DFT results

PET-MAD-S 1.6 (machine-learned potential) run on monoclinic ordered Zn0.25Cd0.5Hg0.25Se (Cm) finished: bulk elastic modulus = 50 GPa
DFT-PBEsol run on rhombohedral ordered Zn0.5Cd0.5SnO3 (R3) finished: bulk elastic modulus = 174 GPa
DFT-PBEsol run on Sc3CoAl3Ga2 (P-62m) finished: bulk elastic modulus = 104 GPa
DFT-PBEsol run on rhombohedral Au2PtZn4 (R-3m) finished: bulk elastic modulus = 130 GPa
PET-OMAD-S (machine-learned potential) run on orthorhombic RbO (Immm) finished: bulk elastic modulus = 28 GPa
PET-OMat-S (machine-learned potential) run on tetragonal ordered HgSn0.5Ge0.5As2 (I-4) finished: bulk elastic modulus = 52 GPa
DFT-PBEsol run on orthorhombic ZrGaInAl (Pmmm) finished: bulk elastic modulus = 97 GPa
DFT-PBEsol run on tetragonal ordered ZnS0.25Se0.5Te0.25 (P-4m2) finished: bulk elastic modulus = 63 GPa
PET-OMat-S (machine-learned potential) run on tetragonal HfV2N (P4/nmm) finished: bulk elastic modulus = 201 GPa
DFT-PBEsol run on Na2KPO4 (I-42m) finished: bulk elastic modulus = 49 GPa
PET-OMAD-S (machine-learned potential) run on trigonal VTa4NbC6 (P-3m1) finished: bulk elastic modulus = 296 GPa
DFT-PBEsol run on monoclinic ZnCdInPN4 (Pc) finished: bulk elastic modulus = 164 GPa
MACE-MPA-0 (machine-learned potential) run on tetragonal Pt4Zn (I4/m) finished: bulk elastic modulus = 211 GPa
PET-OMat-S (machine-learned potential) run on monoclinic Zr3Rh6Fe2Co (C2/m) (remark: not the ground state) finished: bulk elastic modulus = 135 GPa
DFT-PBEsol run on cubic SnCuGe (F-43m) finished: bulk elastic modulus = 83 GPa
PET-OMAD-S (machine-learned potential) run on Mg2Zn3S4Se (R3m) finished: bulk elastic modulus = 64 GPa
DFT-HSE06 run on hexagonal HfNbC2 (P-6m2) finished: bulk elastic modulus = 226 GPa
SevenNet-l3i5 (machine-learned potential) run on MgAl2HfO6 (R3) finished: bulk elastic modulus = 179 GPa
DFT-HSE06 run on hexagonal Ba2CuAu (P63/mmc) finished: bulk elastic modulus = 18 GPa
DFT-PBEsol run on Mg2Zr3TiO10 (Cm) finished: bulk elastic modulus = 153 GPa
MACE-MPA-0 (machine-learned potential) run on rhombohedral Pd3HfSe5 (R3) finished: bulk elastic modulus = 71 GPa
PET-OMAD-S (machine-learned potential) run on AuIn4AlTe8 (P-42m) finished: bulk elastic modulus = 26 GPa
PET-OMAD-S (machine-learned potential) run on rhombohedral RbTlO2 (R3m) finished: bulk elastic modulus = 76 GPa
DFT-PBEsol run on triclinic V2TaWGe8 (P-1) finished: bulk elastic modulus = 162 GPa
DFT-PBEsol run on orthorhombic IrB2 (Pmmn) finished: bulk elastic modulus = 295 GPa
DFT-r2SCAN run on monoclinic ordered SrTe0.8Se0.2 (C2/m) finished: bulk elastic modulus = 36 GPa
PET-OMAD-S (machine-learned potential) run on hexagonal Ca3Mg3In2 (P-62m) finished: bulk elastic modulus = 30 GPa
MACE-MPA-0 (machine-learned potential) run on tetragonal ordered In2Sb0.5As0.5Bi (I-4) finished: bulk elastic modulus = 38 GPa
DFT-PBEsol run on tetragonal NbMoPd (P4/nmm) finished: bulk elastic modulus = 230 GPa
DFT-PBEsol run on rhombohedral YInSe2 (R-3m) finished: bulk elastic modulus = 43 GPa
MACE-MPA-0 (machine-learned potential) run on LaPdGa (P-6m2) finished: bulk elastic modulus = 66 GPa
MACE-MPA-0 (machine-learned potential) run on tetragonal Sc2HfMn (P4/mmm) finished: bulk elastic modulus = 49 GPa